| compound | symmetry | case | method | remark | result |
|---|---|---|---|---|---|
| (Mg, Si) co-doped layered hexagonal AlN with 16.7% Mg and 16.7% Si on the cation sites, layers held flat | - | wz (0001) in-plane lattice, ε∥ = -2%, 1 SQS, Al32Mg8Si8N48 | DFT (PBEsol) | the same calculation in HSE06 missed its lab check | theoretical band gap (counting any defect levels) 2.98 eV |
| monoclinic Ga2O3 | - | nearest-neighbor Zn_{Ga}–Mg_{Ga} pair, charge 0, spin 1, on the Ga site with 4 O at a mean 1.84 Å and the Ga site with 6 O at a mean 2.00 Å, about C1 symmetry | DD-PBE0 on HSE06 geometries | the ground state is unsure | total spin-up minus spin-down population of the Ga atoms -0.04 electrons; total spin-up minus spin-down population of the Mg atoms 0.00 electrons; total spin-up minus spin-down population of the O atoms 2.03 electrons; total spin-up minus spin-down population of the Zn atoms 0.01 electrons |
| tetragonal Ta4N5 | I4/m | hydrogen trapped by the tantalum vacancy, H in 1-fold N coordination | PBEsol on rescaled r²SCAN geometries | not checked against measurements | binding energy of interstitial hydrogen to the vacancy excluding ZPE (positive for attraction) 1.12 eV; H–vacancy binding energy (relative to interstitial H, positive for attraction, with r2SCAN ZPE correction) 1.14 eV |
| silicon (001)-2x1 passivated with chlorine except at the sites involved | - | reaction F* + H* → HF(g) (recombinative desorption) at the two atoms of one dimer (Si-F and Si-H), simulation cell of area 2.36 nm² | transition-state theory on HSE06-D3(BJ)//r²SCAN+rVV10 | r2SCAN+rVV10 missed its lab check on barriers; the products lie above the transition state; the saddle may be that of another motion | decadic logarithm of the unimolecular rate constant in s⁻¹ for barrier crossing at 400 °C -6.4; decadic logarithm of the unimolecular rate constant in s⁻¹ for barrier crossing at 600 °C -1.6; decadic logarithm of the unimolecular rate constant in s⁻¹ for barrier crossing at 800 °C 1.4; decadic logarithm of the unimolecular rate constant in s⁻¹ for barrier crossing at 1000 °C 3.4 |
| C | Fd-3m | Nb on C's site, charge 0, spin 1/2, about D2d symmetry, nucleus: C with 4 C at 1.52 to 1.55 Å, 3.95 Å from the atom with the most spin, mean of 8 alike | DD-PBE0 on HSE06 geometries | - | carbon-13 contact hyperfine coupling 2.21 MHz; ¹³C anisotropic hyperfine parameter b (A∥ = a + 2b) 0.53 MHz; spin-up minus spin-down electron count in the atom's Voronoi cell 0.003 electrons |
| transition state of the gas-phase oxidative addition Pt(CH3)2(cod) + N2H4 → Pt(CH3)2(NH2)2(cod) | - | singlet path; cod: 1,5-cyclooctadiene | ωB97X-D3(BJ) | spin-contaminated | modulus of the imaginary frequency ω‡ 862 1/cm; net charge of the first reactant fragment from Hirshfeld population analysis 0.02 e; absolute value of the total spin population summed over the first reactant's atoms 0.39 |
| barium-doped tetragonal HfO2 (space group P42/nmc) with Ba on 6.25% of its cation sites and compensating vacancies on 3.12% of its O sites | - | coherent with the (001) plane of the polar phase at 0% biaxial strain, in its own most stable orientation, one SQS supercell (Hf30Ba2O62) | HSE06 on r²SCAN+rVV10 geometries | not checked against measurements; the tetragonal cell is distorted, and is tetragonal only on average | offset of the highest occupied level from that of the polar Pca2_1 film, aligned at the anions -0.08 eV; CBM relative to the polar Pca21 film's CBM, anion-aligned 0.33 eV |
| corundum (Al2O3) | - | nearest-neighbor Ge_{Al}–Cl_{O} pair, charge +1, spin 1/2, about C1 symmetry, nucleus: O with 1 Ge at 1.83 Å and 3 Al at 1.85 to 2.02 Å, 1.83 Å from the atom with the most spin | DD-PBE0 on HSE06 geometries | this charge is never the stable one; the sign means little, as η is near 1 | e²qQ/h for ¹⁷O -2.84 MHz |
| 4H-SiC | P63mc | complex of a carbon monovacancy and a vanadium dopant on a silicon site, on the hexagonal site of C and the quasi-cubic site of Si, magnetic moment 0 μB at charge -1 and 1 μB at charge -2, metastable configuration at charge -1 | DD-r²SCAN | may be a broken-symmetry spin state; such values missed their lab check | E_rel (q = -1, from the q = -2 geometry) 0.43 eV; electron–phonon coupling strength (Huang–Rhys factor) in charge state -1, from the geometry of charge state -2 8.7; effective phonon energy ħΩ in charge state -1, along the -1/-2 configuration coordinate 43 meV; E_rel (q = -2, from the q = -1 geometry) 0.44 eV; electron–phonon coupling strength (Huang–Rhys factor) in charge state -2, from the geometry of charge state -1 8.4; effective phonon energy ħΩ in charge state -2, along the -1/-2 configuration coordinate 46 meV |
| hexagonal La2O3 | P-3m1 | nearest-neighbor Y_{La}–Al_{La} pair, charge 0, atom: O with 1 Al at 1.79 Å, 2 La at 2.49 to 2.51 Å and 1 Y at 2.60 Å, 1.8 Å from the defect | HSE06 ΔSCF on r²SCAN geometries | such values missed their lab check | ΔEB(O 1s) relative to the same site in the perfect lattice 0.43 eV; O 1s core-level binding energy shift relative to the average over O sites in the perfect crystal 0.56 eV |
| monoclinic HfO2 | P21/c | nearest-neighbor N_{O}–N_{O} pair, O sites: CN = 3 to Hf, d_avg = 2.08 Å, and CN = 3 to Hf, d_avg = 2.08 Å, M = 1 μB (q = +3), 2 μB (q = +2), metastable at q = +3 | DFT (r2SCAN) | it has rearranged away from the named sites; the spin is unsure; the host also self-traps holes; such barriers missed their lab check, and real ones can be far lower | Marcus barrier for hole capture in charge state +2 0.00 eV |
| monoclinic ZrO2 | P21/c | vanadium (V, which isn't a vacancy) on Zr's site, charge -2, spin 3/2, about C1 symmetry, nucleus: O with 2 Zr at 1.97 to 2.09 Å and 1 V at 2.05 Å, 2.05 Å from the atom with the most spin | r²SCAN on HSE06 geometries | in a test radical the isotropic part was over 25% off the all-electron value | isotropic hyperfine parameter a for ¹⁷O 1.45 MHz; anisotropic part b of the ¹⁷O hyperfine interaction (A∥ = a_iso + 2b) -0.76 MHz |
| pristine (110) facet of W | - | ordered monolayer of the carboxylic acid C7HF5O2 (R-COOH → RCOO* + ½ H2, R = pentafluorophenyl), molecular coverage 4.04 nm⁻², 2 per periodic cell | rev-vdW-DF2 | - | avg. no. of bonds to substrate 2 per molecule; mean d(O_mol–W_surf) 2.07 Å |
| O vacancy near the a-Al2O3/monolayer-MoS2 interface | - | within amorphous Al2O3 at 4.8 Å from interface 2, bonded neighbors of site: 3 Al, EF − EV(monolayer MoS2) = 0, vs. molecular O2 | HSE06+D3(BJ) | one site in one model; a lower structure may be missing; not checked against measurements | defect formation energy in charge state +2 0.74 eV |
| (001)-oriented monoclinic HfO2 on amorphous SiO2 | - | O atom (bonded to 2 Si at 1.57 to 1.76 Å with an angle of 133°; 2.3 Å from the defect's centre; 5.0 Å into the amorphous SiO2 from the interface) at interstitial H (charge -1; 4.7 Å into the amorphous SiO2 from the interface) in a stack | PBEsol ΔSCF on HSE06 geometries | atoms' shifts narrowly missed their lab check; one small model of the interface | XPS binding-energy shift of O 1s from the same atom's defect-free value -2.59 eV; initial-state term of ΔEB(O 1s) relative to the same atom in the defect-free model -2.31 eV; final-state relaxation contribution to the O 1s BE shift vs. the same atom with no defect -0.28 eV |
| indium zinc oxide (amorphous, 2 In per 1 Zn) | - | H atom (neighbours Zn at 1.67 Å (which has 3 O), In at 2.04 Å (5 O); nearest O at 2.61 and 2.62 Å) at interstitial H (charge -1; as H on metal; nearest metals Zn at 1.7 Å, In at 2.0 Å, Zn at 2.5 Å, In at 3.1 Å and In at 3.3 Å) | LAK on r²SCAN geometries | such values missed their lab check, which had only other elements; a learned potential made the glass; usually not the lowest form at this charge; includes a lasting rearrangement of the glass | NQCC C_Q for ²H 0.052 MHz; η (EFG) 0.30 |